## solid Fe(C12H28N2)Cl2 (C12H28N2 has SMILES CN(CCN(C)C(C)(C)C)C(C)(C)C), molecular crystal, space group C2/c, 2 formula units per primitive cell
r2SCAN-D4//rev-vdW-DF2 results
remark: the same calculation in rev-vdW-DF2 missed its lab check on differences between like compounds
static-lattice sublimation energy: 134.8 kJ mol⁻¹
estimated sublimation enthalpy ΔH_sub at 298 K (static ΔE_sub − 2RT): 129.9 kJ mol⁻¹
D4 dispersion contribution to the static sublimation energy: 63.8 kJ mol⁻¹